Calculated properties

Ge2N2O [#36], -1.5% [100] uniaxial strain by HSE06 => longest O bond length in the first coordination shell 1.747 Å, avg. transverse strain ε_T 0.306 %
CaCu2O3 [#59], (001)-plane biaxial strain: -1% by r2SCAN => longest O bond length in the first coordination shell 2.019 Å, ε_⊥ (normal to the (001) plane) 1.252 %
PbHfSiO5 [#15], (100)-plane biaxial strain: +0.75% by r2SCAN => longest O bond length in the first coordination shell 2.008 Å, ε_⊥ (normal to the (100) plane) -0.333 %
C2H8ClN5O [#2], pressurized to 6 GPa by HSE06+D3 => longest O bond length in the first coordination shell 0.981 Å, volume strain ε_V -18.73 %
γ-selenium dioxide [#26], (001)-plane biaxial strain: -3% by r2SCAN+D3(BJ) => longest O bond length in the first coordination shell 1.799 Å, ε_⊥ (normal to the (001) plane) 3.433 %
C12H8O4S4 [C2221], -1.2% biaxial strain in the (001) plane by r2SCAN+D3(BJ) => longest O bond length in the first coordination shell 1.449 Å, ε_⊥ (normal to the (001) plane) 0.661 %
scrutinyite (lead dioxide), +0.8% [001] uniaxial strain by r2SCAN => longest O bond length in the first coordination shell 2.235 Å, avg. transverse strain ε_T -0.246 %
HfSnO4 [#31], +1% [001] uniaxial strain by r2SCAN => longest O bond length in the first coordination shell 2.090 Å, avg. transverse strain ε_T -0.367 %
ruthenium tetroxide [#15], (001)-plane biaxial strain: +1% by r2SCAN+D3(BJ) => longest O bond length in the first coordination shell 1.689 Å, ε_⊥ (normal to the (001) plane) -0.487 %
Sr3MoO6 [C2/m], at 10 GPa by HSE06 => longest O bond length in the first coordination shell 1.898 Å, volume strain ε_V -7.300 %
C10H10O2S2 [#15], (010)-plane biaxial strain: -0.75% by HSE06+D3 => longest O bond length in the first coordination shell 1.420 Å, ε_⊥ (normal to the (010) plane) 1.103 %
X2-scandium oxyorthosilicate [#15], (001)-plane biaxial strain: -0.75% by r2SCAN => longest O bond length in the first coordination shell 2.318 Å, ε_⊥ (normal to the (001) plane) 0.846 %
CaGe4O9 [C2], +0.5% biaxial strain in the (010) plane by r2SCAN => longest O bond length in the first coordination shell 1.922 Å, ε_⊥ (normal to the (010) plane) -0.475 %
C11H13ClN2O [#2], +0.5% [100] uniaxial strain by HSE06+D3 => longest O bond length in the first coordination shell 1.004 Å
Bi2O2S [Pnnm] by HSE06 => longest O bond length in the first coordination shell 2.432 Å
HfZr2TiO8 [C222], +3% biaxial strain in the (010) plane by PBEsol => longest O bond length in the first coordination shell 2.133 Å, ε_⊥ (normal to the (010) plane) -3.618 %
Zn4Si3GeO12 [P-1] by HSE06 => longest O bond length in the first coordination shell 2.167 Å
C5H4N2O2 [#11], pressurized to 3 GPa by r2SCAN+D3(BJ) => longest O bond length in the first coordination shell 1.222 Å, volume strain ε_V -11.84 %
Gd2S3-type yttrium oxide, pressurized to 10 GPa by HSE06 => longest O bond length in the first coordination shell 2.557 Å, volume strain ε_V -5.547 %
nitrogen dioxide [#2], pressurized to 1.5 GPa by HSE06+D3 => longest O bond length in the first coordination shell 1.189 Å, volume strain ε_V -10.54 %
RuIrO4 [#31], (001)-plane biaxial strain: +1.2% by r2SCAN => longest O bond length in the first coordination shell 2.008 Å, ε_⊥ (normal to the (001) plane) -1.752 %
La4PdO7 [#12], -4.5% [100] uniaxial strain by r2SCAN => longest O bond length in the first coordination shell 2.461 Å, avg. transverse strain ε_T 2.006 %
Li3PO4 [Pnma], +1% biaxial strain in the (010) plane by r2SCAN => longest O bond length in the first coordination shell 1.548 Å, ε_⊥ (normal to the (010) plane) -0.838 %
LiY2RuO6 [#12], pressurized to 5 GPa by HSE06 => longest O bond length in the first coordination shell 2.191 Å, volume strain ε_V -4.456 %
Na8Mo2N4SO3 [P1], at 2.5 GPa by r2SCAN => longest O bond length in the first coordination shell 1.890 Å, volume strain ε_V -4.955 %
Ba2Pd3O5 [#65], pressurized to 15 GPa by r2SCAN => longest O bond length in the first coordination shell 2.018 Å, volume strain ε_V -12.44 %
Sc2VAsO8 [#38], (001)-plane biaxial strain: +2.25% by HSE06 => longest O bond length in the first coordination shell 1.770 Å, ε_⊥ (normal to the (001) plane) -2.214 %
C4O2Se4 [#14], (010)-plane biaxial strain: +0.75% by HSE06+D3 => longest O bond length in the first coordination shell 1.201 Å, ε_⊥ (normal to the (010) plane) -0.287 %
thortveitite-type Mg2As2O7 [C2/m], +1% uniaxial strain along [010] by r2SCAN => longest O bond length in the first coordination shell 1.714 Å, avg. transverse strain ε_T -0.318 %
orthorhombic-I ZrO2 [Pbca] by r2SCAN => longest O bond length in the first coordination shell 2.233 Å
C6H14N4O4Te2 [#2], pressurized to 2 GPa by r2SCAN+D3(BJ) => longest O bond length in the first coordination shell 1.441 Å, volume strain ε_V -14.72 %
wolframite indium tantalate, (001)-plane biaxial strain: +1% by HSE06 => longest O bond length in the first coordination shell 2.142 Å, ε_⊥ (normal to the (001) plane) -0.864 %